Computed values

## Sn(IO3)4 in P-1, #2, 119Sn nuclear gamma resonance (NGR) spectrum
r2SCAN+rVV10 results
δ_IS (Sn, rel. to CaSnO3 or SnO2): 0.02 mm/s
Mössbauer quadrupole splitting of tin: 0.48 mm/s
electric field gradient (EFG) V_zz at tin nuclei: -5.68 ×10²¹ V/m²
EFG asymmetry parameter η at the Sn site: 0.35

## In3SnBi in C2/m, #12, 119Sn nuclear gamma resonance (NGR) spectrum
r2SCAN+rVV10 results
δ_IS (Sn, rel. to CaSnO3 or SnO2): 2.48 mm/s
Mössbauer quadrupole splitting of tin: 0.10 mm/s
electric field gradient (EFG) V_zz at tin nuclei: -1.08 ×10²¹ V/m²
EFG asymmetry parameter η at the Sn site: 0.71

## Ti4Sn(PO4)6 in R-3, #148, 119Sn nuclear gamma resonance (NGR) spectrum
r²SCAN results
δ_IS (Sn, rel. to CaSnO3 or SnO2): 4.53 mm/s
Mössbauer quadrupole splitting of tin: 0.80 mm/s
electric field gradient (EFG) V_zz at tin nuclei: -9.60 ×10²¹ V/m²
EFG asymmetry parameter η at the Sn site: 0.00

## V6PdSn in Pm-3, #200, 119Sn nuclear gamma resonance (NGR) spectrum
r²SCAN results
δ_IS (Sn, rel. to CaSnO3 or SnO2): 1.50 mm/s
Mössbauer quadrupole splitting of tin: -0.12 mm/s
electric field gradient (EFG) V_zz at tin nuclei: 1.49 ×10²¹ V/m²
EFG asymmetry parameter η at the Sn site: 0.00